- C2Br4S2 (P21/c): DFT (LDA) (remark: doubtful: it includes the strain energy of another functional's geometry) energy of formation 0.09 eV per atom
- CrTiCoSi (F-43m): DFT-r2SCAN (remark: doubtful: the run may have ended in a false, metastable or unconverged electronic or spin state) energy of formation -0.32 eV per atom